{"formula": "ZnSb2O3Cl2", "sg": "R32", "xc": "DFT-HSE06", "calculated minimum vertical gap between the valence and conduction bands [eV]": 4.64, "bandgap calculated with spin–orbit coupling (SOC) [eV]": 4.27}
{"formula": "RuTiGe", "sg": "Ima2", "xc": "DFT-r2SCAN", "imaginary part of the interband dielectric function averaged over 800–2500 nm": 30.0, "volume-normalized absorption cross-section of a small spherical particle in water, averaged over λ = 700–1350 nm [μm² per μm³]": 3.1, "volume-normalized absorption cross-section of a small spherical particle in water, averaged over λ = 400–700 nm [μm² per μm³]": 9.4}
{"formula": "Cd3Au", "sg": "P63cm", "xc": "DFT-r2SCAN", "magnetization M [μ_B/atom]": 0.00}
{"formula": "Au2BaGeSe4", "sg": "I222", "xc": "r2SCAN+rVV10", "calculated energy gap [eV]": 0.61}
{"formula": "MoTl2O4", "sg": "Pna21", "xc": "DFT-HSE06", "calculated energy gap [eV]": 3.98}
{"formula": "NiAs-type TiAs", "xc": "rev-vdW-DF2", "ρ [g/cc]": 5.83, "energy above the lowest-energy combination of other phases [meV/atom]": 20, "electronic density of states at the Fermi level N(EF) [per eV per atom]": 0.88}
{"formula": "Al7Li", "sg": "P4/mmm", "xc": "DFT-PBEsol", "calculated energy gap [eV]": 0.00}
{"formula": "Ba3IrC3N3", "sg": "P63/m", "xc": "DFT-r2SCAN", "ρ [g/cc]": 5.26, "energy above the lowest-energy combination of other phases [meV/atom]": -129, "cohesive energy per atom [eV atom⁻¹]": 5.83}